| crystal | symmetry | case | method | result | measured |
|---|---|---|---|---|---|
| Ca3Bi2 | P-3m1 | - | DFT (PBEsol) | density 5.291 g/cc; mean nearest-neighbour distance 3.204 Å; unit-cell edge length a 5.309 Å; unit cell dimension c 6.919 Å; average distance from the Ca site to the atoms in its nearest-neighbour shell 3.413 Å | - |
| diamond (C) | - | +2% biaxial strain parallel to (001) | revPBE | theoretical minimum direct band gap 5.092 eV | unstrained C (diamond, Fd-3m): smallest direct gap = 7.3 eV (Γ25'v to Γ15c) |